DFT results

At the LDA level, TiTe$_2$ in Pa$\bar{3}$ (remark: doubtful) shows a ΔE vs. 1T structure of 258.6 meV per atom.